First-principles data

GeSi9 (I-4m2), +1.6% uniaxial strain along [100] by SevenNet-l3i5 (machine-learned potential) → volume 20.9 Å³/atom
rhombohedral Sb2Se2Te (R-3m, No. 166) by PBE+D3 → lowest optical phonon at the zone centre (negative if imaginary) 56.05 cm⁻¹